[EAM (force field)] CoAu5 in P4/mmm: minimum optical phonon frequency ω_min at the Γ point (imaginary modes negative) = 43.50 cm^-1
[r2SCAN meta-GGA] Cs2NaMnH6 in P-3m1: highest spin moment of any atom = 1.724 Bohr magnetons
[r2SCAN+D3(BJ)-ATM] YNb2Pd9 in I4/mmm, neutral Pd monovacancy (site 4 of 4), 24 atoms per supercell, pure elements as reference: formation enthalpy = 2.07 eV
[rVV10] Hf3TiTe8 in R-3m, atomically thin sheet, 3L: work function Φ = 4.98 eV
[DFT (PBEsol)] (11-20) Hf3RhS6 surface in R-3, film 9.1 angstroms in thickness: work function Φ = 5.13 eV
[r2SCAN meta-GGA] Tl2ReCl6 in Fm-3m (remark: not the ground state): highest spin moment of any atom = 2.038 Bohr magnetons
[HSE06 hybrid DFT] Y2VIr3 in R-3m, vanadium-site Mo, 1 out of 4: density of states within about 0.4 eV of the Fermi energy = 0.429 states/eV per atom
[HSE12] (110) Fr5Br2I3 surface in C2/m, film 5.1 angstroms in thickness: E_vac − E_VBM = 6.20 eV
[HSE06 hybrid DFT] β-Mn-type Mo3Al2C, Mo-site Zr, 1 out of 12: substitutional energy = -1.21 eV
[SCAN+rVV10] In2Ga2Se3S in Fmm2 (remark: doubtful: it includes the strain energy of another functional's geometry): excess enthalpy over a mechanical mixture of I4/mcm InGaSe2 and I4/mcm InGaS2 = 3.260 meV/atom
[r2SCAN meta-GGA] Sc3AuAl2, (110)-oriented film, approximately 10 Å thick, with Ga on the outermost Al sites: work function Φ = 4.00 eV
[DFT (PBEsol)] CoPd3 in P4/mmm: mean atomic volume = 13.7 Å³ per atom